DFT results

When a tetragonal MoTi₄SiSb₂(101) slab in I4/mcm is calculated with r²SCAN, the work function is 3.9 eV.

When BaZn4O5 in Cmmm is calculated with r²SCAN, the volume is 12 Å³ per atom.

We ran rev-vdW-DF2 on orthorhombic ThTe₃ in Cmcm and found that its density is 8.06 g/cm³, its energy above competing phases is -2 meV/atom and its states at Fermi level is 0.35 per eV per atom. When ThTe3 (ZrSe3 type, monoclinic, P21/m) is measured, the density is 7.4 g/cm³ (measured density, direct density measurement).

When rhombohedral ZrNF in R3̄m is calculated with vdW-DF3-opt2, the density is 5.84 g/cm³ and the energy above competing phases is 34 meV/atom.